Computed values

[r2SCAN] OsNb11 (#71): lowest optical phonon at the zone centre (negative if imaginary) = 112.8 cm⁻¹
[HSEsol] Sc3ZnAl2 (P4/mmm), -3% biaxial strain in the (110) plane: density of states within about 0.2 eV of the Fermi level = 0.391 states/eV per atom, energy relative to the unstrained cell = 23.60 meV/atom, mean in-plane stress, positive in tension = -7.228 GPa
[PBEsol] PdV8 (#139), 3 GPa: lowest optical phonon at the zone centre (negative if imaginary) = 149.2 cm⁻¹
[PBEsol] Sn2Be2P3As (#5): lowest optical phonon at the zone centre (negative if imaginary) = 90.61 cm⁻¹
[mBEEF] TiSi3C4 (P-4m2): formation energy = -0.23 eV/atom
[rVV10] BiNa2Cs (#59): volume = 40.9 Å³/atom
[PBEsol] PdTe5 (P2/m), +5.4% shear strain between [100] and [010] (remark: without LO-TO splitting): highest zone-center phonon = 179 cm-1
[PBEsol] Al3Cu2AgZrSc2 (#38): lowest optical phonon at the zone centre (negative if imaginary) = 120.5 cm⁻¹, electron-phonon coupling constant λ = 0.392, electrons' mean free path at 300 K = 3.909 nm
[HSE06] PtCdH6 (#148): bulk modulus = 27 GPa
[PBEsol+U] Ni2Y3O6 (#139): density of states within about 0.4 eV of the Fermi level = 0.177 states/eV per atom
[SOGGA] Al3AgTi2 (#10): volume = 15.7 Å³/atom
[PET-OMAD-S (machine-learned potential)] MoTaNb2 (#47) (remark: without LO-TO splitting): highest zone-center phonon = 235 cm-1